{"formula": "zinc-blende ZnS", "sg": "F-43m", "case": "I on S's site", "xc": "DD-RSH-CAM", "shortest I–Zn bond length, q = +1 [angstrom]": 2.68, "displacement of I from the lattice site in charge state +1 [angstrom]": 0.01}